DFT results

| compound | case | functional | remark | result |
|---|---|---|---|---|
| vacuum-separated ZrO2 (001) slab containing 6 cation planes and constructed from the non-centrosymmetric orthorhombic structure (space group Pca2_1) | polar axis c, with 2 × (OH⁻ added on the positive face and H⁺ added on the negative face) per 27 Å² cell, faces named by its polarization as cut | r2SCAN+rVV10 | not checked against measurements | parent bulk phase energy with the monoclinic (P21/c) bulk set to zero 34.8 meV per cation |
| vacuum-separated Hf0.5Zr0.5O2 (101) slab containing 8 cation planes and constructed from the non-centrosymmetric orthorhombic structure (space group Pca2_1) | 1×2 slab, polar along c, layer-by-layer Hf/Zr ordering, each 74 Å² cell carrying 3 added F⁻ on its positive face and 3 F in place of O on its negative face | LDA on r2SCAN+rVV10 geometries | not checked against measurements | parent bulk phase energy with the monoclinic (P21/c) bulk set to zero 43.3 meV per cation; difference in vacuum energy level, positively poled face minus negatively poled face 0.27 eV |
| a free-standing (011) film of 4 cation layers cut from polar orthorhombic (Pca21) HfO2 | polar axis c, bare | r2SCAN+rVV10 | not checked against measurements | parent bulk phase energy with the monoclinic (P21/c) bulk set to zero 44.8 meV per cation |